First-principles data

Calculations on the 121Sb nuclear gamma resonance (NGR) spectrum of Lu6MoSb2 [P-62m] with r²SCAN+rVV10 yield a Sb Mössbauer shift δ (w.r.t. InSb) of 1.84 mm/s, a quadrupole coupling eQV_zz at the Sb site of -0.02 mm/s, a Vzz(Sb) of 0.044 ×10²¹ V/m² and an EFG asymmetry parameter η at the Sb site of 0.00.

Calculations on the 121Sb nuclear gamma resonance (NGR) spectrum of La2Pd6BSb [R-3m] with DFT (r2SCAN) yield a Sb Mössbauer shift δ (w.r.t. InSb) of 2.62 mm/s, a quadrupole coupling eQV_zz at the Sb site of -0.99 mm/s, a Vzz(Sb) of 2.26 ×10²¹ V/m² and an EFG asymmetry parameter η at the Sb site of 0.00.

With r²SCAN+rVV10, we obtain for the 121Sb nuclear gamma resonance (NGR) spectrum of YSbAs2 [Pm] a Sb Mössbauer shift δ (w.r.t. InSb) of -3.89 mm/s, a quadrupole coupling eQV_zz at the Sb site of 3.61 mm/s, a Vzz(Sb) of -8.22 ×10²¹ V/m² and an EFG asymmetry parameter η at the Sb site of 0.24.

Calculations on the 121Sb nuclear gamma resonance (NGR) spectrum of Sr3AlSbO7 [I4mm] with DFT (r2SCAN) yield a Sb Mössbauer shift δ (w.r.t. InSb) of 8.83 mm/s, a quadrupole coupling eQV_zz at the Sb site of 6.27 mm/s, a Vzz(Sb) of -14.3 ×10²¹ V/m² and an EFG asymmetry parameter η at the Sb site of 0.00.

Calculations on the 121Sb nuclear gamma resonance (NGR) spectrum of Hf10NiSnSb4 [I422] with DFT (r2SCAN) yield a Sb Mössbauer shift δ (w.r.t. InSb) of 2.47 mm/s, a quadrupole coupling eQV_zz at the Sb site of -6.04 mm/s, a Vzz(Sb) of 13.8 ×10²¹ V/m² and an EFG asymmetry parameter η at the Sb site of 0.71.

With DFT (r2SCAN), we obtain for the 121Sb nuclear gamma resonance (NGR) spectrum of Fe3Sb [Fm-3m] a Sb Mössbauer shift δ (w.r.t. InSb) of 3.56 mm/s and a quadrupole coupling eQV_zz at the Sb site of 0.00 mm/s.

With DFT (r2SCAN), we obtain for the 121Sb nuclear gamma resonance (NGR) spectrum of Ba3Sb2O6 [C2/m] a Sb Mössbauer shift δ (w.r.t. InSb) of -2.06 mm/s, a quadrupole coupling eQV_zz at the Sb site of 14.99 mm/s, a Vzz(Sb) of -34.2 ×10²¹ V/m² and an EFG asymmetry parameter η at the Sb site of 0.03.

Calculations on the 121Sb nuclear gamma resonance (NGR) spectrum of Cs3YSb2Te6 [C2/m] with r²SCAN+rVV10 yield a Sb Mössbauer shift δ (w.r.t. InSb) of -7.19 mm/s, a quadrupole coupling eQV_zz at the Sb site of 0.54 mm/s, a Vzz(Sb) of -1.23 ×10²¹ V/m² and an EFG asymmetry parameter η at the Sb site of 0.01.

Calculations on the 121Sb Mössbauer spectrum of MnPd6Sb [P4/mmm] with DFT (r2SCAN) yield a Sb Mössbauer shift δ (w.r.t. InSb) of 0.55 mm/s, a quadrupole coupling eQV_zz at the Sb site of 0.08 mm/s, a Vzz(Sb) of -0.185 ×10²¹ V/m² and an EFG asymmetry parameter η at the Sb site of 0.29.

With DFT (r2SCAN), we obtain for the 121Sb Mössbauer spectrum of Pd8ZnSb2 [C2/m] a Sb Mössbauer shift δ (w.r.t. InSb) of 1.56 mm/s, a quadrupole coupling eQV_zz at the Sb site of -2.89 mm/s, a Vzz(Sb) of 6.60 ×10²¹ V/m² and an EFG asymmetry parameter η at the Sb site of 0.36.

Calculations on the 121Sb nuclear gamma resonance (NGR) spectrum of MgPd6Sb2 [C2/m] with DFT (r2SCAN) yield a Sb Mössbauer shift δ (w.r.t. InSb) of 1.68 mm/s, a quadrupole coupling eQV_zz at the Sb site of 2.05 mm/s, a Vzz(Sb) of -4.68 ×10²¹ V/m² and an EFG asymmetry parameter η at the Sb site of 0.59.

With DFT (r2SCAN), we obtain for the 121Sb nuclear gamma resonance (NGR) spectrum of Ni8Ga2Sb [C2/m] a Sb Mössbauer shift δ (w.r.t. InSb) of 3.34 mm/s, a quadrupole coupling eQV_zz at the Sb site of 2.79 mm/s, a Vzz(Sb) of -6.36 ×10²¹ V/m² and an EFG asymmetry parameter η at the Sb site of 0.13.

Calculations on the 121Sb nuclear gamma resonance (NGR) spectrum of Ca5Si2Sb [I4/mcm] with DFT (r2SCAN) yield a Sb Mössbauer shift δ (w.r.t. InSb) of 1.39 mm/s and an EFG asymmetry parameter η at the Sb site of 0.00.

Calculations on the 121Sb nuclear gamma resonance (NGR) spectrum of Sb2Po2Se [R-3m] with r²SCAN+rVV10 yield a Sb Mössbauer shift δ (w.r.t. InSb) of -6.16 mm/s, a quadrupole coupling eQV_zz at the Sb site of 0.12 mm/s, a Vzz(Sb) of -0.28 ×10²¹ V/m² and an EFG asymmetry parameter η at the Sb site of 0.00.

With DFT (r2SCAN), we obtain for the 121Sb nuclear gamma resonance (NGR) spectrum of Li4Y3SbSe8 [R-3m] a Sb Mössbauer shift δ (w.r.t. InSb) of -8.35 mm/s, a quadrupole coupling eQV_zz at the Sb site of 0.83 mm/s, a Vzz(Sb) of -1.90 ×10²¹ V/m² and an EFG asymmetry parameter η at the Sb site of 0.00.

With DFT (r2SCAN), we obtain for the 121Sb Mössbauer spectrum of BaPt2SnSb [P21/m] a Sb Mössbauer shift δ (w.r.t. InSb) of -0.24 mm/s, a quadrupole coupling eQV_zz at the Sb site of 8.24 mm/s, a Vzz(Sb) of -18.8 ×10²¹ V/m² and an EFG asymmetry parameter η at the Sb site of 0.32.

Calculations on the 121Sb nuclear gamma resonance (NGR) spectrum of Y6AlSb2 [P-62m] with r²SCAN+rVV10 yield a Sb Mössbauer shift δ (w.r.t. InSb) of 1.84 mm/s, a quadrupole coupling eQV_zz at the Sb site of -0.85 mm/s, a Vzz(Sb) of 1.94 ×10²¹ V/m² and an EFG asymmetry parameter η at the Sb site of 0.00.

With DFT (r2SCAN), we obtain for the 121Sb nuclear gamma resonance (NGR) spectrum of TlTiSbO6 [P312] a Sb Mössbauer shift δ (w.r.t. InSb) of 8.09 mm/s, a quadrupole coupling eQV_zz at the Sb site of -1.57 mm/s, a Vzz(Sb) of 3.59 ×10²¹ V/m² and an EFG asymmetry parameter η at the Sb site of 0.00.

Calculations on the 121Sb Mössbauer spectrum of Y2NiSb [Pnma] with DFT (r2SCAN) yield a Sb Mössbauer shift δ (w.r.t. InSb) of 1.86 mm/s, a quadrupole coupling eQV_zz at the Sb site of -2.66 mm/s, a Vzz(Sb) of 6.07 ×10²¹ V/m² and an EFG asymmetry parameter η at the Sb site of 0.50.

With r²SCAN+rVV10, we obtain for the 121Sb Mössbauer spectrum of KSbSiS4 [P21/c] a Sb Mössbauer shift δ (w.r.t. InSb) of -6.73 mm/s, a quadrupole coupling eQV_zz at the Sb site of 6.48 mm/s, a Vzz(Sb) of -14.8 ×10²¹ V/m² and an EFG asymmetry parameter η at the Sb site of 0.09.

With DFT (r2SCAN), we obtain for the 121Sb Mössbauer spectrum of Mg2SbN [R-3m] a Sb Mössbauer shift δ (w.r.t. InSb) of -2.11 mm/s, a quadrupole coupling eQV_zz at the Sb site of 23.21 mm/s, a Vzz(Sb) of -52.9 ×10²¹ V/m² and an EFG asymmetry parameter η at the Sb site of 0.00.

With DFT (r2SCAN), we obtain for the 121Sb nuclear gamma resonance (NGR) spectrum of IrPdSb [P21/m] a Sb Mössbauer shift δ (w.r.t. InSb) of 1.67 mm/s, a quadrupole coupling eQV_zz at the Sb site of 6.01 mm/s, a Vzz(Sb) of -13.7 ×10²¹ V/m² and an EFG asymmetry parameter η at the Sb site of 0.13.

With DFT (r2SCAN), we obtain for the 121Sb nuclear gamma resonance (NGR) spectrum of Hf4GaSb [P4/mcc] a Sb Mössbauer shift δ (w.r.t. InSb) of 1.67 mm/s, a quadrupole coupling eQV_zz at the Sb site of -10.92 mm/s, a Vzz(Sb) of 24.9 ×10²¹ V/m² and an EFG asymmetry parameter η at the Sb site of 0.00.

Calculations on the 121Sb nuclear gamma resonance (NGR) spectrum of Rh2NiSb [I4/mmm] with DFT (r2SCAN) yield a Sb Mössbauer shift δ (w.r.t. InSb) of 3.30 mm/s, a quadrupole coupling eQV_zz at the Sb site of 2.57 mm/s, a Vzz(Sb) of -5.86 ×10²¹ V/m² and an EFG asymmetry parameter η at the Sb site of 0.38.

Calculations on the 121Sb Mössbauer spectrum of BaAu2SnSb [I-4m2] with r²SCAN+rVV10 yield a Sb Mössbauer shift δ (w.r.t. InSb) of -1.31 mm/s, a quadrupole coupling eQV_zz at the Sb site of 6.61 mm/s, a Vzz(Sb) of -15.1 ×10²¹ V/m² and an EFG asymmetry parameter η at the Sb site of 0.00.

With r²SCAN+rVV10, we obtain for the 121Sb nuclear gamma resonance (NGR) spectrum of Y4SbPTe2 [P2/m] a Sb Mössbauer shift δ (w.r.t. InSb) of 1.67 mm/s, a quadrupole coupling eQV_zz at the Sb site of -0.46 mm/s, a Vzz(Sb) of 1.06 ×10²¹ V/m² and an EFG asymmetry parameter η at the Sb site of 0.60.

With r²SCAN+rVV10, we obtain for the 121Sb nuclear gamma resonance (NGR) spectrum of Cs3SbS4·H2O [P21/c] a Sb Mössbauer shift δ (w.r.t. InSb) of 3.01 mm/s, a quadrupole coupling eQV_zz at the Sb site of -0.50 mm/s, a Vzz(Sb) of 1.14 ×10²¹ V/m² and an EFG asymmetry parameter η at the Sb site of 0.89.

Calculations on the 121Sb nuclear gamma resonance (NGR) spectrum of KCd4SbP2 [R-3m] with r²SCAN+rVV10 yield a Sb Mössbauer shift δ (w.r.t. InSb) of 0.58 mm/s, a quadrupole coupling eQV_zz at the Sb site of -2.10 mm/s, a Vzz(Sb) of 4.80 ×10²¹ V/m² and an EFG asymmetry parameter η at the Sb site of 0.00.

With r²SCAN+rVV10, we obtain for the 121Sb nuclear gamma resonance (NGR) spectrum of dicopper antimonide (Cu2Sb) [C2/m] a Sb Mössbauer shift δ (w.r.t. InSb) of -1.35 mm/s, a quadrupole coupling eQV_zz at the Sb site of 2.47 mm/s, a Vzz(Sb) of -5.63 ×10²¹ V/m² and an EFG asymmetry parameter η at the Sb site of 0.77.

Calculations on the 121Sb nuclear gamma resonance (NGR) spectrum of La2Pt4SbAs3 [P-4m2] with DFT (r2SCAN) yield a Sb Mössbauer shift δ (w.r.t. InSb) of 0.31 mm/s, a quadrupole coupling eQV_zz at the Sb site of 5.47 mm/s, a Vzz(Sb) of -12.5 ×10²¹ V/m² and an EFG asymmetry parameter η at the Sb site of 0.00.

With DFT (r2SCAN), we obtain for the 121Sb nuclear gamma resonance (NGR) spectrum of Y2Rh5B2Sb [P4/mbm] a Sb Mössbauer shift δ (w.r.t. InSb) of 2.00 mm/s, a quadrupole coupling eQV_zz at the Sb site of -4.52 mm/s, a Vzz(Sb) of 10.3 ×10²¹ V/m² and an EFG asymmetry parameter η at the Sb site of 0.00.

With r²SCAN+rVV10, we obtain for the 121Sb Mössbauer spectrum of LiSbPo2 [C2/c] a Sb Mössbauer shift δ (w.r.t. InSb) of -4.51 mm/s, a quadrupole coupling eQV_zz at the Sb site of -4.33 mm/s, a Vzz(Sb) of 9.89 ×10²¹ V/m² and an EFG asymmetry parameter η at the Sb site of 0.41.